Calculated properties

Formula	Space group	System	Method	Result
cubic MgHg3S4 (magnesium mercury sulfide)	P-43m, no. 215	indium substituting for magnesium, 1 in 4	hybrid DFT (HSE06)	theoretical largest energy gap near the Fermi level 1.071 eV; theoretical occupied-unoccupied gap 0.000 eV
monoclinic intermetallic Co2Ni3Al2	C2/m, no. 12	-	DFT (PBEsol)	unit-cell parameter a 7.619 angstrom; lattice parameter b 3.632 angstrom; unit-cell edge length c 5.742 angstrom